Calculated properties

Q: What does rev-vdW-DF2 give for C$_2$H$_6$ on the Ti-ended clean TiN(111) slab (molecular adsorption, coverage 1.08 nm⁻²) (remark: at best metastable, as a reacted form is lower in r2SCAN+rVV10)?
A: The shortest bond from adsorbate C to surface Ti is 2.75 Å.

Task: estimate the rev-vdW-DF2 result for CH$_3$CHCH$_3$* on Si/Ti-terminated Ti$_5$Si$_3$(0001) (remark: the program warned about an electronic state).
Answer: shortest bond from adsorbate C to surface Ti 2.39 Å, shortest bond from adsorbate H to surface Ti 2.03 Å and C-C bond length within the adsorbate 1.55 Å